Ti2WAl [P4/mmm]; DFT-r2SCAN; N(E_F) including spin-orbit coupling: 0.57 per eV per atom; SOC-corrected cohesive energy: 5.41 eV atom⁻¹
TlAgMn2Br8 [P-3]; r2SCAN+U+rVV10; N(E_F) including spin-orbit coupling: 0.21 per eV per atom
Ta4Fe4Si7 [I4/mmm]; DFT-r2SCAN; N(E_F) including spin-orbit coupling: 0.42 per eV per atom; SOC-corrected cohesive energy: 5.87 eV atom⁻¹
Ba2RhCu3Sb4 [P-4m2]; DFT-r2SCAN; N(E_F) including spin-orbit coupling: 0.36 per eV per atom
La2Ir4SnAs3 [P-4m2]; DFT-r2SCAN; N(E_F) including spin-orbit coupling: 0.52 per eV per atom
NbVCTe2 [P3m1]; r2SCAN+rVV10; N(E_F) including spin-orbit coupling: 0.23 per eV per atom
TaPt8 [I4/mmm]; DFT-r2SCAN; N(E_F) including spin-orbit coupling: 0.84 per eV per atom; SOC-corrected cohesive energy: 5.83 eV atom⁻¹
Na2Cu2SnS4 [C2/m]; DFT-r2SCAN; N(E_F) including spin-orbit coupling: 0.03 per eV per atom
Ag2AuSn4 [C2/m]; DFT-r2SCAN; N(E_F) including spin-orbit coupling: 0.36 per eV per atom
Hf2VRh [P4/mmm]; DFT-r2SCAN; N(E_F) including spin-orbit coupling: 0.82 per eV per atom; SOC-corrected cohesive energy: 6.01 eV atom⁻¹
La2Pd4Zn3Sn [P-4m2]; DFT-r2SCAN; N(E_F) including spin-orbit coupling: 0.57 per eV per atom
CrAuSn4 [P4/mcc]; DFT-r2SCAN; N(E_F) including spin-orbit coupling: 0.40 per eV per atom
Sr3Rh2Sn4 [C2/m]; DFT-r2SCAN; N(E_F) including spin-orbit coupling: 0.56 per eV per atom
Ga3PTe3 [Cm]; r2SCAN+rVV10; N(E_F) including spin-orbit coupling: 0.005 per eV per atom
Sc6Ag5Sn [Immm]; DFT-r2SCAN; N(E_F) including spin-orbit coupling: 0.71 per eV per atom
Ti4CBi2 [I4/mmm]; DFT-r2SCAN; N(E_F) including spin-orbit coupling: 0.47 per eV per atom
Na2Cu2PuTe4 [C2/m]; r2SCAN+rVV10; N(E_F) including spin-orbit coupling: 0.39 per eV per atom
Ba2PdCuSb2 [P-6m2]; r2SCAN+rVV10; N(E_F) including spin-orbit coupling: 0.25 per eV per atom
PtAu2Sn3 [R-3c]; DFT-r2SCAN; N(E_F) including spin-orbit coupling: 0.34 per eV per atom
MgNi2Ir [Cmmm]; DFT-r2SCAN; N(E_F) including spin-orbit coupling: 0.83 per eV per atom; SOC-corrected cohesive energy: 4.43 eV atom⁻¹
MnAuZn2 [F-43m]; DFT-r2SCAN; N(E_F) including spin-orbit coupling: 0.32 per eV per atom
Ba8Bi4O3 [I4/mmm]; r2SCAN+rVV10; N(E_F) including spin-orbit coupling: 0.69 per eV per atom
Y4SnTe2Se [P2/m]; r2SCAN+rVV10; N(E_F) including spin-orbit coupling: 0.37 per eV per atom
La8SbP3Te4 [R-3m]; r2SCAN+rVV10; N(E_F) including spin-orbit coupling: 0.41 per eV per atom
TaPt5Zn4 [P4/mmm]; DFT-r2SCAN; N(E_F) including spin-orbit coupling: 0.30 per eV per atom; SOC-corrected cohesive energy: 4.53 eV atom⁻¹
MgSc2Hf3N6 [C2/m]; DFT-r2SCAN; N(E_F) including spin-orbit coupling: 0.18 per eV per atom; SOC-corrected cohesive energy: 6.67 eV atom⁻¹
Li2FeOsO6 [R3]; r2SCAN+U; N(E_F) including spin-orbit coupling: 0.18 per eV per atom
Nb2RhPt6 [C2/m]; DFT-r2SCAN; N(E_F) including spin-orbit coupling: 0.53 per eV per atom; SOC-corrected cohesive energy: 6.02 eV atom⁻¹
NiSbSe4 [P2/m]; r2SCAN+rVV10; N(E_F) including spin-orbit coupling: 0.32 per eV per atom
La6Pd2Au [Immm]; DFT-r2SCAN; N(E_F) including spin-orbit coupling: 0.94 per eV per atom
In7SnBi2 [P-1]; r2SCAN+rVV10; N(E_F) including spin-orbit coupling: 0.45 per eV per atom
La2Rh2Sb [P4/mbm]; DFT-r2SCAN; N(E_F) including spin-orbit coupling: 0.63 per eV per atom